Q: What does PBEsol ΔSCF on r2SCAN+rVV10 geometries give for an N atom (in C12H29N3Ta; bonded to C and Ta) of the adsorbed product of the step N-H* + Ta(NtBu)(NEt2)3 → N-Ta(NtBu)(NEt2)2* + HNEt2 on β-Si$_3$N$_4$ (0001) facet functionalized with NH$_2$ at 6.0/nm² and NH at 6.0/nm² (at a coverage of 0.67/nm²) (remark: not checked against measurements; the product may have lower forms)?
A: The core-level N 1s binding-energy shift (relative to N bonded to C and Ta in gaseous Ta(NtBu)(NEt2)3) is -0.80 eV.

Task: estimate the HSE06 ΔSCF on r2SCAN+rVV10 geometries result for an N atom (bonded to H and 2 C, and to Zn of the surface; donating an H bond to O) of intact adsorbed HNMe2 on hydroxylated (0001) surface of wurtzite ZnO with 5.6 bridging OH groups per nm² (at a coverage of 0.92/nm²) (remark: not checked against measurements; the slab has an unscreened polarization field; a bond of the surface opens).
Answer: core-level N 1s binding-energy shift (relative to N bonded to H and 2 C in gaseous HNMe2) -1.46 eV

Task: estimate the r2SCAN ΔSCF on r2SCAN+rVV10 geometries result for an N atom (bonded to 2 H and N; donating 2 H bonds to O) of intact adsorbed N2H4 on bare anatase TiO2(101) (coverage 0.86 per nm²) (remark: not checked against measurements).
Answer: core-level N 1s binding-energy shift (relative to N bonded to 2 H and N in gaseous N2H4) -0.88 eV, initial-state part of the N 1s shift (relative to N bonded to 2 H and N in gaseous N2H4) 1.00 eV and final-state (screening) part of the N 1s shift (relative to N bonded to 2 H and N in gaseous N2H4) -1.88 eV